- amorphous Al$_{2}$O$_{3}$ with 7.2 OH/nm², reaction C3H9Si* + H2 → C3H10Si + H* at a full inhibitor layer of chlorotrimethylsilane (bound by SiMe3Cl + H* → SiC3H9* + HCl; 2.7 per nm²), 1.11 nm² cell: r2SCAN+rVV10 (remark: one patch of a glass that a learned potential made; the slab has a lower form) Bader charge on the reacting O atom in the transition state -1.56 e, Bader charge on the reacting Si atom in the transition state 2.98 e
- amorphous SiO2 with 4.1 OH per nm², reaction O-H* + Mo(PhEt)2 → O-Mo(PhEt)(PhEt·H)* (Mo(PhEt)2 = bis(ethylbenzene)molybdenum) at a full inhibitor layer of bis(dimethylamino)dimethylsilane (bound by SiMe2(NMe2)2 + H* → SiC4H12N* + C2H7N; 2.1 per nm²), 1.45 nm² cell: r2SCAN+rVV10 (remark: one patch of a glass that a learned potential made; the slab has a lower form) Bader charge on the reacting O atom in the transition state -1.45 e, Bader charge on the reacting H atom in the transition state 0.46 e, Bader charge on the reacting Mo atom in the transition state 1.24 e, Bader charge on the reacting C atom in the transition state -0.15 e